According to r2SCAN, Ga11AlO18 (space group P3) has a bulk modulus of 237 GPa.
At the r²SCAN+rVV10 level, CrNb4V2SiO20 (space group No. 81) shows a bulk modulus of 54 GPa.
According to r2SCAN, Co2Zn intermetallic (space group No. 139) has a bulk modulus of 165 GPa.
According to r2SCAN, LiAl2SiB3O10 (space group No. 2) has a bulk modulus of 183 GPa.
According to r²SCAN+rVV10, W2TeSe3 (space group No. 156) has a bulk modulus of 50 GPa.
At the r²SCAN+rVV10 level, SnGe9 (tin germanide) (space group No. 4) shows a bulk modulus of 70 GPa.
At the r2SCAN level, ThZr2Ge2N (space group Pmmn) shows a bulk modulus of 147 GPa.
At the LDA level, YPbSnGe (yttrium lead tin germanide) (space group No. 63) shows a bulk modulus of 66 GPa.
At the r2SCAN level, UTiNi2H6 (space group Amm2) shows a bulk modulus of 140 GPa.
According to r2SCAN, Y3BiO7 (yttrium bismuth oxide) (space group No. 62) has a bulk modulus of 129 GPa.
At the r2SCAN level, Ba3Ca4H12BrCl (space group No. 174) shows a bulk modulus of 39 GPa.
At the r²SCAN+rVV10 level, Mg2Rh3Sb2 (magnesium rhodium antimonide) (space group No. 160) shows a bulk modulus of 137 GPa.
At the r²SCAN+rVV10 level, Mg2ZnBeTe4 (magnesium zinc beryllium telluride) (space group No. 7) shows a bulk modulus of 46 GPa.
According to r2SCAN, BaWS4 (barium tungsten sulfide) (space group No. 142) has a bulk modulus of 20 GPa.
At the r2SCAN level, Ca2MnZr3O9 (calcium manganese zirconium oxide) (space group No. 147) shows a bulk modulus of 143 GPa.
According to r²SCAN+rVV10, CsPt4Ge3 (space group P4/mmm) has a bulk modulus of 69 GPa.
At the r²SCAN+U+rVV10 level, NaGdTi16Ge14O48 (space group No. 146) shows a bulk modulus of 55 GPa.
According to r2SCAN, Ta3W12ReN24 (space group P-31m) has a bulk modulus of 274 GPa.
At the r2SCAN level, Zr24IrO47 (space group P1) shows a bulk modulus of 208 GPa.
At the r2SCAN level, RhAl2 (space group Fm-3m) shows a bulk modulus of 136 GPa.
According to r²SCAN+rVV10, Be3ReO3N2H (space group Pm) has a bulk modulus of 193 GPa.
At the r²SCAN+U level, Ca2Fe2O5 (dicalcium ferrite) (space group No. 36) shows a bulk modulus of 145 GPa.
At the r2SCAN level, M-neodymium tantalate shows a bulk modulus of 148 GPa.
At the r2SCAN level, LiAlC (lithium aluminum carbide) (space group No. 166) shows a bulk modulus of 112 GPa.